DFT results

Within HSE06 hybrid DFT, MgCrO3 (space group Pnma) is found to have a calculated E_gap of 1.67 eV.
YBi(AsO₄)₂ (space group I4̄m2, no. 119) was studied in HSE06 hybrid DFT, where its calculated E_gap equals 4.74 eV.
C₁₀H₁₀Cl₆N₂O₂U (space group P1̄, no. 2) was studied in HSE06 hybrid DFT, where its calculated E_gap equals 4.36 eV.
Within r2SCAN meta-GGA, TiCoZn (space group P4mm, no. 99) is found to have a calculated E_gap of 0.00 eV.
ordered Hf₀.₅Zr₀.₅Ga (space group Amm2, no. 38) was studied in r2SCAN meta-GGA, where its calculated E_gap equals 0.00 eV.
Within HSE06 hybrid DFT, FrAlH₂ (space group Cmcm, no. 63) is found to have a calculated E_gap of 1.33 eV.
Sr2RhH7 (space group C2/c) was studied in HSE06 hybrid DFT, where its calculated E_gap equals 3.69 eV.
Ag₇Au₂In₂ (space group C2/m, no. 12) was studied in r2SCAN meta-GGA, where its calculated E_gap equals 0.00 eV.
Rb3Cd2CrCl9 (space group C2/m) was studied in r2SCAN+U+rVV10, where its calculated E_gap equals 0.82 eV.
Na₂PtTeO₆ (space group P3̄1c, no. 163) was studied in HSE06 hybrid DFT, where its calculated E_gap equals 4.00 eV.
Within HSE06 hybrid DFT, BaPt₂P₃ (space group P2₁/c, no. 14) is found to have a calculated E_gap of 0.47 eV.
C₅H₇BClNO₂ (space group Pc, no. 7) was studied in HSE06 hybrid DFT, where its calculated E_gap equals 4.54 eV.
Within r2SCAN meta-GGA, Ba2ReO3N (space group Cmcm) is found to have a calculated E_gap of 0.00 eV.
Within HSE06 hybrid DFT, AgOF₂ (space group C2, no. 5) is found to have a calculated E_gap of 2.51 eV.
BaNiIrO6 (space group P312) was studied in HSE06 hybrid DFT, where its calculated E_gap equals 1.75 eV.
Within r2SCAN+rVV10, C₁₃H₉N₃O₆S₂ (space group P1̄, no. 2) is found to have a calculated E_gap of 1.63 eV.
Within r2SCAN+rVV10, ZnAu₂(CN)₈·8H₂O (space group P1̄, no. 2) is found to have a calculated E_gap of 3.97 eV.
CaMg(AsO4)F (space group C2/c) was studied in GW (G0W0 from r2SCAN), where its calculated E_gap equals 7.78 eV.
RaGdF₅ (space group C2/c, no. 15) was studied in HSE06 hybrid DFT, where its calculated E_gap equals 8.93 eV.
ordered TiI₁.₅Br₁.₅ (space group Pm, no. 6) was studied in HSE06 hybrid DFT, where its calculated E_gap equals 2.25 eV.
Within r2SCAN meta-GGA, BaPd₂AgIn₄ (space group R3̄m, no. 166) is found to have a calculated E_gap of 0.00 eV.
MgZrSe2 (space group P63/mmc) was studied in r2SCAN meta-GGA, where its calculated E_gap equals 0.51 eV.
Within r2SCAN meta-GGA, Ba₂Pd₃Cu (space group R3̄m, no. 166) is found to have a calculated E_gap of 0.00 eV.
LaGdCu₂O₂S₂ (space group P4mm, no. 99) was studied in HSE06 hybrid DFT, where its calculated E_gap equals 2.75 eV.